DFT results

## Co5Ga4Al intermetallic in P4/mmm
DFT-PBEsol results
density of states within about 0.2 eV of the Fermi level: 0.618 states/eV per atom
shear modulus (Hill average): 85.27 GPa
Young's modulus (Hill average): 224.0 GPa
elastic constant C11: 259.7 GPa
elastic constant C12: 172.5 GPa
elastic constant C13: 167.8 GPa